Calculated properties

ωB97X-D3(BJ) run on gaseous Sb(tBu)Cl2⁺, doublet, cation of: (tert-butyl)dichloroantimony finished: Sb Hirshfeld charge = 0.63 e, total Hirshfeld charge of the C(CH₃)₃ moiety = 0.47 e, Hirshfeld charge q(Cl) per atom = -0.05 e, integrated spin density on the Sb atom (Hirshfeld partitioning) = 0.38, tert-butyl ligand spin population (Hirshfeld) = 0.52, per-atom Cl Hirshfeld spin population = 0.05